BaCN2 (R-3m) by PBEsol → net magnetization 0.00 Bohr magnetons per atom
tetragonal LiCrO2 (lithium chromium oxide) (P4/mmm, #123) by derived from harmonic phonons (r²SCAN+U, with PBE+U's Born charges) → CV/V (r2SCAN+U, harmonic, T = 298 K) 3.62 MJ/(m³·K)
tetragonal Lu2IrH2 (I4/mmm, #139) by r²SCAN+rVV10 → crystallographic density Dx 13.42 g/cm³, energy above the convex hull of competing phases 7 meV atom⁻¹, cohesive energy Ec 5.16 eV/atom, density of states at the Fermi energy 0.19 per eV per atom
orthorhombic Pb4SeBr6 (Imm2, #44) by r²SCAN+rVV10 → net magnetization 0.00 Bohr magnetons per atom